According to DFT-PBEsol, CaCeFe2O6 (R32) (at 4 GPa) has a net magnetic moment of 0.52 μB per atom.
According to DFT-PBEsol, SnPbSi2O8 (Imm2) has a calculated smallest direct gap of 1.222 eV.
According to DFT-PBEsol, ZrMnAu (C2/m) (-1% biaxial strain in the (010) plane) has a net magnetic moment of 0.97 μB per atom.
According to DFT-PBE, Cs2Cd2Cl3I3 (P-4m2) has a lowest optical phonon at the zone centre (negative if imaginary) of -71.12 cm⁻¹.
According to DFT (r2SCAN), TlSe-type InGaSe2 (+0.75% biaxial strain in the (110) plane) has a volume of 26.3 Å³ per atom.
At the DFT-PBEsol level, HfNiGe2 (Pmn21) (-2.4% uniaxial strain along [001]) shows a volume of 15.4 Å³ per atom.
According to GW (G0W0 from PBEsol), ScYO3 (P3m1) has a calculated smallest direct gap of 5.903 eV.
At the PBE+D3 level, Bi2Te3 (R-3m) (+1.2% biaxial strain in the (0001) plane) shows an energy relative to the unstrained cell of 1.972 meV/atom and a mean in-plane stress, positive in tension of 0.749 GPa.